[DFT (LDA)] B20 NiSi, Cu at the Ni position (Cu_Ni), 1/16 substitution (remark: doubtful: it includes the strain energy of another functional's geometry): substitutional energy = 1.63 eV
[DFT (PBEsol)] VWTaC3 (11-20) (space group No. 156), d_slab = 4.6 Å: WF = 4.53 eV
[hybrid DFT (HSE06)] Pb2SeTe (space group Pmn21), (100) surface, 4.5 Å film: electron affinity χ = 3.29 eV
[DFT (r2SCAN)] InAl3P2As2 (space group No. 160), Si at the P position (Si_P) (next to 1 Al and 3 In), 1/8 substitution (remark: doubtful: the moment doesn't fit the electron count, so bands are partly filled on this k-mesh): total spin magnetic moment of the cell = 0.556 Bohr magnetons, maximum site-projected spin moment = 0.126 Bohr magnetons
[SG4] Rb2PdHg2Cl8 (space group No. 12): theoretical largest eigenvalue gap in the neighborhood of the Fermi level = 1.841 eV, theoretical occupied-unoccupied gap = 1.841 eV
[DFT (PBEsol)] SrCa4O5 (space group C2/m), P substituting for O (next to 4 Ca and 2 Sr), 1 in 15: total spin magnetic moment of the cell = 1 Bohr magnetons, maximum site-projected spin moment = 0.498 Bohr magnetons
[DFT (PBEsol)] TaCo2 (space group No. 227), Mn at the Ta position (Mn_Ta), Mn doping level: 25%: DOS near E_F (about ±0.4 eV) = 1.350 states/eV per atom, spin polarization near the Fermi level = -21.81 %, total spin magnetic moment of the cell = 6.946 Bohr magnetons, maximum site-projected spin moment = 3.049 Bohr magnetons
[DFT (PBEsol)] Ga2Si2O7 (010) (space group No. 14), d_slab = 9.4 Å: ionisation energy = 7.80 eV